DFT results

## copper silver sulfide in Pnma, +1.5% uniaxial strain along [010], other dimensions held
WC results
hole effective mass (harmonic mean over directions): 0.701 m0

## Na2Mg2CS in P4mm, +0.75% biaxial strain in the (001) plane
PBEsol results
hole effective mass (harmonic mean over directions): 0.884 m0
elastic strain energy: 0.544 meV per atom
average in-plane normal stress (+ tensile, − compressive): 0.666 GPa

## Mg2GeSiO6 in R3
PBE results
hole effective mass (harmonic mean over directions): 2.186 m0

## Pb2OF2 in Cmmm
r2SCAN results
hole effective mass (harmonic mean over directions): 0.800 m0